DFT results

We ran PBEsol on r2SCAN geometries on In in solid solution in RhAl (rhodium aluminide) (space group Pm-3m) (chemical-potential range limited by precipitation of the pure elements or by vacancies forming spontaneously, without other compounds as competing phases) (remark: the same calculation in r2SCAN missed its lab check; may not be converged with the cell's size; this route is in doubt) and found that its equilibrium activation energy Q for diffusion via Rh vacancies in the Rh-rich limit, measured from its lowest-energy site is 9.67 eV and its Q (V_Rh mechanism, equilibrium, Al-rich, from the most stable site) is 3.87 eV.

When dissolved Sc in RhSi (space group Pnma) (rich limits set by the pure elements or spontaneous vacancies, ignoring other compounds) is calculated with RPBE on r2SCAN geometries (remark: the same calculation in r2SCAN missed its lab check; this route is in doubt), the equilibrium activation energy Q for diffusion via Rh vacancies in the Rh-rich limit, measured from its lowest-energy site is 6.97 eV and the Q (V_Rh mechanism, equilibrium, Si-rich, from the most stable site) is 3.51 eV.